Compound	Case	Theory	Remark	Minimum segregation energy over all sites, relative to a substitutional site in bulk CuAl2 (negative if bound) [eV]
S substituting for Al at the metastable form of the coincidence interface of Al-terminated θ-CuAl2(001) with Ta-terminated WC-type TaN(0001)	solute coverage 1 atom per 1.08 nm², 3:15 coincidence cell, 15° rotation, TaN strained 0.1% and -3.7%	r2SCAN	not checked against measurements; an idealized interface, with no sites tried inside the TaN; the clean interface may be only metastable	-0.93